crystal & space group & case & functional & remark & result \\
\hline
orthorhombic Al$_2$ZnCu$_2$(100) slab & Pmmn, no. 59 & 8.1 Å film & PBEsol & - & calculated electronic band gap 0.0 eV \\
Ti6C5 & C2/m & - & HSE06 & - & calculated electronic band gap 0.0 eV \\
orthorhombic PbO$_2$ & Pnma, no. 62 & Pt substituting for Pb, 1 in 8 & rVV10 & doubtful: the average over energy may be far from the value at the Fermi level itself, and can even change the other way & mean density of states in a window of roughly ±0.4 eV centred on E$_F$ 0.281 states/eV per atom \\
rhombohedral Po$_3$Bi$_2$ & R$\bar{3}$m, no. 166 & 2D form, 2 layers & HSEsol & - & EA 4.6 eV \\
monoclinic Sn$_6$AuPdSb$_2$ & C2, no. 5 & - & HSE06 & - & calculated electronic band gap 0.0 eV \\
tetragonal SnInPd$_2$Sr(100) slab & P4/nmm, no. 129 & 9.3 Å film & PBEsol & - & E$_{vac}$ − E$_F$ 3.8 eV \\
Ti3TaPt2Al6 & Imm2 & neutral Ti vacancy (next to 10 Al and 2 Ti), 24-atom cell & r²SCAN+rVV10+SOC & doubtful: the average over energy may be far from the value at the Fermi level itself, and can even change the other way & mean density of states in a window of roughly ±0.4 eV centred on E$_F$ 0.632 states/eV per atom \\
hexagonal AlTi$_2$O & P6$_3$/mmc, no. 194 & - & SCAN+rVV10 & - & mean density of states in a window of roughly ±0.4 eV centred on E$_F$ 0.579 states/eV per atom \\
rhombohedral Ga$_2$SeS & R3m, no. 160 & 2D form, 1 layer & SevenNet-l3i5+D3(BJ) (machine-learned potential) & - & energy of cleavage 0.3 J m-2 \\
Ti3WRu2 & P4/mmm & - & PBEsol & without LO-TO splitting & maximum zone-center phonon frequency (no LO-TO splitting) 349 cm^-1 \\
hexagonal Sc$_7$P$_3$ & P6$_3$mc, no. 186 & Nb substituting for Sc (site 1 of 3), 1 in 28 & WC & - & mean density of states in a window of roughly ±0.4 eV centred on E$_F$ 0.969 states/eV per atom \\
Zr3Au2Al & Fd-3m & Cu substituting for Au, 1 in 8 & vdW-DF2 & - & calculated E$_{gap}$ (HOMO-LUMO) 0.000 eV \\